Computed values

Calculations on surface decomposition of CHCHCHC* to CHCHCC* + H* on the Si termination of CoSi$_{2}$(111) with harmonic transition-state theory on rev-vdW-DF2 (remark: this method missed its lab check on barriers) yield a 200 °C forward rate constant, log10(k/s⁻¹) of -1.3, a 300 °C forward rate constant, log10(k/s⁻¹) of 1.3, a 400 °C forward rate constant, log10(k/s⁻¹) of 3.1 and a log10 k$_{b}$ (s⁻¹ per site, unit coverages) at 300 °C of 5.2.

Calculations on the dissociation step *CHOH → *CH + *OH on the (211) facet of Rh with harmonic transition-state theory on rev-vdW-DF2 (remark: this method missed its lab check on barriers) yield a 200 °C forward rate constant, log10(k/s⁻¹) of 2.7, a 300 °C forward rate constant, log10(k/s⁻¹) of 4.4, a 400 °C forward rate constant, log10(k/s⁻¹) of 5.7 and a log10 k$_{b}$ (s⁻¹ per site, unit coverages) at 300 °C of -2.9.

Calculations on the reaction CCCC* → CCC* + C* on Al-terminated RuAl(100) with harmonic transition-state theory on optB88-vdW//rev-vdW-DF2 (remark: the same calculation in rev-vdW-DF2 missed its lab check on barriers) yield a 200 °C forward rate constant, log10(k/s⁻¹) of -7.0, a 300 °C forward rate constant, log10(k/s⁻¹) of -3.5, a 400 °C forward rate constant, log10(k/s⁻¹) of -1.0 and a log10 k$_{b}$ (s⁻¹ per site, unit coverages) at 300 °C of 5.1.

Calculations on *CCHCHCCCHO → *CCHCHCCCO + *H over Ir(211) with harmonic transition-state theory on r2SCAN+rVV10//rev-vdW-DF2 (remark: the same calculation in rev-vdW-DF2 missed its lab check on barriers) yield a 200 °C forward rate constant, log10(k/s⁻¹) of 6.3, a 300 °C forward rate constant, log10(k/s⁻¹) of 7.6, a 400 °C forward rate constant, log10(k/s⁻¹) of 8.6 and a log10 k$_{b}$ (s⁻¹ per site, unit coverages) at 300 °C of 4.1.

With harmonic transition-state theory on r2SCAN+rVV10//rev-vdW-DF2, we obtain for the dissociation of adsorbed MoCl$_{3}$ into adsorbed MoCl$_{2}$ and Cl on Mo/N-terminated β-Mo$_{2}$N(001) (remark: the same calculation in rev-vdW-DF2 missed its lab check on barriers) a 200 °C forward rate constant, log10(k/s⁻¹) of 12.3, a 300 °C forward rate constant, log10(k/s⁻¹) of 12.3, a 400 °C forward rate constant, log10(k/s⁻¹) of 12.3 and a log10 k$_{b}$ (s⁻¹ per site, unit coverages) at 300 °C of 9.3.

Calculations on *SiHI → *SiI + *H over Cu(111) with harmonic transition-state theory on r2SCAN+rVV10//rev-vdW-DF2 (remark: the same calculation in rev-vdW-DF2 missed its lab check on barriers) yield a 200 °C forward rate constant, log10(k/s⁻¹) of 8.9, a 300 °C forward rate constant, log10(k/s⁻¹) of 9.6, a 400 °C forward rate constant, log10(k/s⁻¹) of 10.0 and a log10 k$_{b}$ (s⁻¹ per site, unit coverages) at 300 °C of 10.1.

Calculations on the reaction Mo(CO)* → Mo* + CO* on Si-terminated hexagonal MoSi2(10-11) with harmonic transition-state theory on RPBE//rev-vdW-DF2 (remark: an earlier saddle may be higher) yield a 200 °C forward rate constant, log10(k/s⁻¹) of -2.0, a 300 °C forward rate constant, log10(k/s⁻¹) of 0.5, a 400 °C forward rate constant, log10(k/s⁻¹) of 2.3 and a log10 k$_{b}$ (s⁻¹ per site, unit coverages) at 300 °C of 4.4.

With harmonic transition-state theory on optB88-vdW//rev-vdW-DF2, we obtain for the reaction Mo(PhEt)2* → Mo(cyclo[C(CHCH3)CHCHCHCHCH])(PhEt)* + H* on Mo(110) precovered with 4.6 O per nm² (1.75 nm² cell, PhEt: ethylbenzene) (remark: the same calculation in rev-vdW-DF2 missed its lab check on clean surfaces' barriers; may be too fast, as any rise to the separated fragments isn't counted) a 200 °C forward rate constant, log10(k/s⁻¹) of 10.8, a 300 °C forward rate constant, log10(k/s⁻¹) of 11.2 and a 400 °C forward rate constant, log10(k/s⁻¹) of 11.5.